DFT results

## triclinic Ba5 Ca4 Sr4 in P1̄, neutral native barium interstitial (Baᵢ), periodic cell with 26 atoms
vdW-DF2 results
remark: doubtful: the cells may differ in a second way, such as a distortion that only some of them made, so their differences needn't come from the stated change
density of states within about 0.4 eV of the Fermi level: 1.459 states/eV per atom

## rhombohedral La3 P2 in R3̄m, neutral lanthanum vacancy defect (v(La)) (3-fold site), periodic cell with 35 atoms
DFT (PBEsol) results
density of states within about 0.4 eV of the Fermi level: 0.855 states/eV per atom

## CrTi2TaN4 in P2/m
DFT (PBEsol) results
density of states within about 0.4 eV of the Fermi level: 0.584 states/eV per atom
spin polarisation near the Fermi level: 12.03 %
largest spin moment on one atom: 1.612 μB

## Rh3NiAl6 in P3m1, neutral Ni-on-Rh antisite (site 2 of 3), 30-atom cell
AM05 results
density of states within about 0.4 eV of the Fermi level: 0.457 states/eV per atom

## hexagonal Al1 Ge1 La1 in P6₃/mmc, neutral lanthanum vacancy defect (v(La)) (site 2 of 2), periodic cell with 48 atoms
HSE06 hybrid DFT results
density of states within about 0.4 eV of the Fermi level: 0.222 states/eV per atom

## trigonal Co10 Cu1 Ni1 in P3m1, ruthenium atom occupying a cobalt lattice site (Ru(Co)) (site 2 of 10), Ru doping level: 10%
HSE03 results
density of states within about 0.4 eV of the Fermi level: 0.393 states/eV per atom
spin polarisation near the Fermi level: -22.51 %
net spin moment of the cell: 18.83 μB
largest spin moment on one atom: 2.092 μB

## W3B in Cmcm, neutral H interstitial, 24-atom cell
r2SCAN meta-GGA results
density of states within about 0.4 eV of the Fermi level: 0.464 states/eV per atom

## Sr2Ga2Al in C2/m, Cu substituting for Ga (9-fold site), 1 in 12
HSE06 hybrid DFT results
density of states within about 0.4 eV of the Fermi level: 0.393 states/eV per atom

## monoclinic Pt1 Ta1 Te5 in P2₁/m, neutral tantalum vacancy defect (v(Ta)), periodic cell with 28 atoms
DFT-LDA results
density of states within about 0.4 eV of the Fermi level: 0.382 states/eV per atom

## tetragonal Hf3 Te2 in I4/mmm
r2SCAN meta-GGA results
density of states within about 0.4 eV of the Fermi level: 0.501 states/eV per atom

## monoclinic Co1 Hf2 Sn1 in P2₁/m
mBEEF results
density of states within about 0.4 eV of the Fermi level: 0.753 states/eV per atom

## monoclinic ordered Sn₀.₅Si₃.₅C in Cm, neutral silicon vacancy defect (v(Si)) (site 7 of 7), periodic cell with 30 atoms
optB88-vdW results
density of states within about 0.4 eV of the Fermi level: 0.108 states/eV per atom